DFT results

HSE06 gives NiAu2Sb6(11-20) (space group P-31m) (6.8 Å thick) (remark: doubtful: the gap is so narrow that the bands may be crossed or inverted) a calculated VBM–CBM gap of 0.07 eV.
HSE12 predicts that a (010) film of SrSn2Se3 (about 11 Å thick (on the ordered crystal's own axes), with S for the outermost Se) has a calculated VBM–CBM gap of 1.60 eV.
PBEsol predicts that Ti5Co7(10-10) (space group P-3m1) (12.4 Å thick) has a workfunction of 4.20 eV.
HSE06 gives a two-dimensional (2D) nanosheet of Sb2SeTe2 (space group C2/m) (2-layer slab) an EA of 4.58 eV.
HSE06 gives Ge11Si (space group P-4m2) a calculated widest gap in the density of states around EF of 0.803 eV and a calculated E_gap (HOMO-LUMO) of 0.803 eV.
HISS predicts that Pb3S2Te(010) (space group C2/c) (19.5 Å thick) has a calculated direct band gap of 0.904 eV.
r²SCAN+D3(BJ) predicts that the point defect Ga_Ti in Zn2TiO4 (space group P4322) (1-in-4 replacement) (remark: doubtful: the moment doesn't fit the electron count, so bands are partly filled on this k-mesh) has a net spin magnetic moment per cell of 0.556 μB and a largest single-site spin moment (m_max) of 0.129 μB.
LDA+U gives Mg5VO6(010) (space group C2/m) (9.0 Å thick) (remark: doubtful) a net magnetic moment μ of 0.22 μ_B/atom.
HSE06 predicts that Mg4PtPdGe2(11-20) (space group P-6m2) (8.8 Å thick) (remark: doubtful: it includes the strain energy of another functional's geometry) has a surface energy per unit area of 0.94 J m⁻².
r²SCAN predicts that Zn2CdHgTeSe3 (space group Cm) has a me* of 0.08 m₀.
PET-OMat-S (machine-learned potential) predicts that the neutral point defect La_Rh in La5Rh2Ge (space group Fmmm) (pure-element reservoirs, 32-atom supercell) has a ΔEf of 2.77 eV.
B1WC gives Hg substituting for Zn (site 2 of 2) in Ba2Zn2PAsO (space group Cm) (1 in 8) a calculated widest gap in the density of states around EF of 1.579 eV and a calculated E_gap (HOMO-LUMO) of 1.579 eV.
HISS gives a (110)-oriented film of Pt3Pd2 (thickness ≈ 8 Å, indexed as {100} in the underlying cubic cell, Au substituted for the outermost Pd) a calculated VBM–CBM gap of 0.00 eV.
r²SCAN predicts that TaAu5(100) (space group C2/m) (11.9 Å thick) has a mean distance to the closest neighbouring atom of 2.802 Å, a slab thickness d between the centres of the outermost atoms of 10.06 Å and a minimum nearest-neighbour distance of 2.769 Å.
r²SCAN predicts that the neutral point defect V_Pt in Mg5Pt4Zn4 (space group P-1) (26-site supercell) has a density of states N(E) averaged over approximately EF ± 0.4 eV of 0.289 states/eV per atom.
PBEsol predicts that a (10-10)-oriented film of MgRh2 (~13 Å thick, outermost Mg replaced by In) has a mean distance to the closest neighbouring atom of 2.637 Å, a thickness excluding van der Waals radii of 11.88 Å and a distance from a substituted site to the nearest host atom in the film of 2.899 Å.
r²SCAN gives Ti2InN (space group P63/mmc) a density of states N(E) averaged over approximately EF ± 0.4 eV of 0.509 states/eV per atom.
HSE06 predicts that the point defect Hg_In in Mg3La3AuIn2 (space group P31m) (1-in-12 replacement) has a density of states N(E) averaged over approximately EF ± 0.4 eV of 0.694 states/eV per atom.
PBEsol predicts that Sc3Ir2Cu (space group P2/m) has a density of states N(E) averaged over approximately EF ± 0.4 eV of 0.524 states/eV per atom.
HSE06 predicts that K2CaSn2S4(100) (space group C2/m) (6.5 Å thick) has an EA of 2.30 eV.
MS1 gives La4Co2Zn2Cd (space group P2/m) a calculated VBM–CBM gap of 0.00 eV.
PET-MAD-S 1.6 (machine-learned potential) gives the neutral point defect S_Sn in SnSTe (space group I41md) (pure-element reservoirs, 24-atom supercell) a ΔEf of 1.49 eV.
PBEsol predicts that a neutral vanadium-on-tantalum antisite defect (site 1 of 3) in Ta4NbVN6 (space group P-6) (pure-element reservoirs, 36-atom supercell) has a ΔEf of 0.35 eV.
r²SCAN+D3(BJ) predicts that a sheet of Hf4TiSSe9 (space group Cm) (1 layer) (remark: doubtful: differences from other cells or methods may come from unequal k-meshes, smearings or other settings) has a cleavage energy of 0.36 J m⁻².